## NiMo (P4/mmm)
PBEsol results
bulk modulus: 261 GPa